DFT results

With r2SCAN+rVV10, we obtain for C3O6BCl3 (space group #1) a ρ of 1.74 g cm⁻³, an energy relative to competing phases of 27 meV atom⁻¹ and a cohesive energy of 5.17 eV atom⁻¹.

Calculations on GaAg23BAs7S32 (space group #8) with r2SCANh yield a ρ of 4.84 g cm⁻³.

With r2SCAN+rVV10, we obtain for SnMg22Te24 (space group #1) a ρ of 3.90 g cm⁻³, an energy relative to competing phases of 27 meV atom⁻¹ and a cohesive energy of 3.15 eV atom⁻¹.

With r2SCAN+rVV10, we obtain for AsS3 (space group #199) a ρ of 1.78 g cm⁻³ and a cohesive energy of 3.02 eV atom⁻¹.

Calculations on SnNiTh (space group #216) with r²SCAN yield a ρ of 9.63 g cm⁻³, an energy relative to competing phases of -107 meV atom⁻¹ and a cohesive energy of 5.35 eV atom⁻¹.

With r2SCAN+rVV10, we obtain for TaSr2O4 (space group #139) a ρ of 6.91 g cm⁻³, an energy relative to competing phases of 82 meV atom⁻¹, a cohesive energy of 6.50 eV atom⁻¹ and an electronic density of states at the Fermi level N(EF) of 0.27 per eV per atom.

With PBEsol, we obtain for delafossite CuAlO2 (space group R-3m) a ρ of 5.13 g cm⁻³. In experiments on CuAlO2 (R-3m), the density is 5.06 g/cm³ (delafossite).

Calculations on Ni4Tb3P4 (space group #71) with r²SCAN yield a ρ of 8.14 g cm⁻³, an energy relative to competing phases of 11 meV atom⁻¹ and an electronic density of states at the Fermi level N(EF) of 0.39 per eV per atom.